According to r2SCAN+rVV10, Bi2RhY (space group I4/mmm, #139) has a universal anisotropy of 0.84.